First-principles data

| Formula | Symmetry | System | lab value | Method | Remark | Result |
|---|---|---|---|---|---|---|
| 1T-NbTe<sub>2</sub> | P-3m1, No. 164 | - | NbTe2 (phase not stated): band gap 0 eV (metallic, no gap) | HISS | - | calculated E<sub>gap</sub> 0.00 eV |
| In<sub>4</sub>SnO<sub>8</sub> | C2/m, No. 12 | - | - | MACE-MPA-0 (machine-learned potential) | - | lowest zone-center optical phonon frequency (negative if imaginary) 61.65 1/cm |
| VNi | P2<sub>1</sub>/m, No. 11 | - | - | LDA | - | ΔH<sub>f</sub> -0.19 eV per atom |
| YTeBr | P4/nmm, No. 129 | - | - | vdW-DF-cx | - | average volume per atom 26.8 A^3/atom |
| Hf<sub>3</sub>V<sub>2</sub>CN<sub>4</sub> | P3m1, No. 156 | on the lattice of Nb3V2CN4 | - | optB86b-vdW | doubtful | net magnetic moment μ 0.05 Bohr magnetons per atom |
| Hf<sub>2</sub>TaNb<sub>3</sub>N<sub>6</sub> | R32, No. 155 | - | - | SevenNet-l3i5 (machine-learned potential) | without LO-TO splitting | ω<sub>max</sub>(Γ) 651 1/cm |
| Pb2HfNbO6 | R3m | - | - | HSE06 | - | average volume per atom 13.8 A^3/atom |
| In2ZnSnN4 | Pm | - | - | MACE-MPA-0 (machine-learned potential) | - | ΔH<sub>f</sub> 0.05 eV per atom |